Calculated properties

Formula	Space group	System	measured	Theory	Result
cristobalite-type germania	P4_12_12	neutral oxygen self-interstitial (O_i), 24-atom cell	undoped GeO2 (rutile, P42/mnm): band gap 4.68 eV	PBE0@PBE	theoretical widest gap near the Fermi level 4.799 eV; theoretical gap between filled and empty levels 4.799 eV
rhombohedral WSTe	R3m	-	-	HSE06@PBE	theoretical smallest direct gap 1.950 eV
rhombohedral Co2Fe3 (0001) surface	R-3m	4.1 Å film	-	CHGNet 0.3.0 (machine-learned potential)	surface energy 1.6 J/m2
trigonal Al2GaSb3 (11-20) surface	P3m1	6.5 Å film	-	HSE06	ionization potential 5.2 eV